Simulation summary

Compound; Symmetry; System; Method; Remark; Result
Ti₂PdZn; F-43m; Sc substitutional on Ti (next to 4 Pd and 4 Ti), 1 out of 16; HSE06 hybrid DFT; -; "near-Fermi-level density of states (DOS, window half-width ≈ 0.4 eV) 0.521 states/eV per atom; spin polarization near the Fermi level 27.79 %; net spin magnetic moment per cell 19.15 μ_B; maximum local spin moment 1.423 μ_B"
LiGdO2; Pnma; (001) surface, 7.9 Å film; r2SCAN meta-GGA; -; ionization energy 4.5 eV
(010)-oriented RbSbF₃Br surface; P-1; 20.4 Å slab; HSE06 hybrid DFT; -; theoretical direct band gap 4.877 eV
Ag2HgSnSe2Te2; Fmm2; Bi substituting for Sn, 1 in 4; HSE06 hybrid DFT; -; near-Fermi-level density of states (DOS, window half-width ≈ 0.4 eV) 0.176 states/eV per atom
(110)-oriented MgSbSe₂Br surface; C2/m; 11.3 Å slab; HISS+SOC; -; theoretical direct band gap 2.603 eV
Pt7ZnSi2; I4/mmm; (100) surface, 7.9 Å film; DFT-LDA; doubtful: it includes the strain energy of another functional's geometry; surface formation energy 2.3 J/m²
RbYbO₂; R-3m; N substitutional on O, 1 out of 14; HSE06 hybrid DFT; -; near-Fermi-level density of states (DOS, window half-width ≈ 0.4 eV) 0.484 states/eV per atom
LaVO₄; I4₁/a; Cl substitutional on O, 12.5% Cl-doped; TASK; -; "net spin magnetic moment per cell 1 μ_B; maximum local spin moment 1.041 μ_B"
(010)-oriented TiCoSi surface; P2₁/m; 7.3 Å slab; DFT-LDA; -; E_vac − E_F 4.7 eV
TiTa₅; P2₁/m; Mo substitutional on Ti, 1 out of 4; HSE06 hybrid DFT; -; near-Fermi-level density of states (DOS, window half-width ≈ 0.4 eV) 1.041 states/eV per atom
Ga₆Al₂As₇Sb; Cm; -; PET-OMAD-S (machine-learned potential); -; V/N 23 Å^3/atom
two-layer pseudowollastonite (CaSiO₃); -; Au substitutional on Si (site 2 of 2), 1 out of 6; GGA-PBEsol; -; "net spin magnetic moment per cell 1 μ_B; maximum local spin moment 0.307 μ_B"
Ba₅Bi₃O; Fmmm; -; GGA-PBEsol; -; near-Fermi-level density of states (DOS, window half-width ≈ 0.4 eV) 0.269 states/eV per atom
ZrIr₆Al₅; Cmmm; -; r2SCAN meta-GGA; -; near-Fermi-level density of states (DOS, window half-width ≈ 0.4 eV) 0.259 states/eV per atom
V₁₂CuGe₃; Pmmm; -; GAM; -; near-Fermi-level density of states (DOS, window half-width ≈ 0.4 eV) 1.307 states/eV per atom
ordered InTe₀.₅S₀.₅; -; P substitutional on S in a sheet, 1 out of 9; GGA-PBEsol; doubtful; E_vac − E_F 5.7 eV